First-principles data

According to DFT-r2SCAN, amorphous 79.5ZnO–15.1In2O3–5.4Al2O3 (mol%) (remark: a learned potential made the glass) has a static dielectric constant of 14.1.

According to r2SCAN with HSE06's shift, non-crystalline aluminum zirconium yttrium lanthanum oxynitride (Zr/(Al+Zr+Y+La) = 0.26, Y/(Al+Zr+Y+La) = 0.1, La/(Al+Zr+Y+La) = 0.05, N/(N+O) = 0.46) (remark: a learned potential made the glass) has a calculated Tauc gap of 3.77 eV and a refractive index at 633 nm of 2.147.